First-principles data

## rutile TiO2 (space group P42/mnm), (001) surface, 7.4 Å film
DFT (PBEsol) results
electron affinity χ: 4.16 eV
measured: TiO2 (rutile, P42/mnm): electron affinity = 4 eV (single crystal, derived from Au barrier height, assuming effective mass 9 m0, Au Schottky barrier)

## rock-salt ClLi(1 1 0) surface (space group Fm$\bar{3}$m, #225), 7.2 Å film
PBE+D3(BJ) results
electron affinity χ: 1.65 eV